Calculated properties

crystal  symmetry  system  functional  remark  effective mass of electrons [m0]
YInAl$_{2}$N$_{4}$  Pmm2  -  LDA  -  0.30
ordered In$_{0.8}$Ga$_{0.2}$P  Cm  +3% isotropic strain within the (010) plane  LDA  doubtful: the gap is so narrow that the bands may be inverted  0.04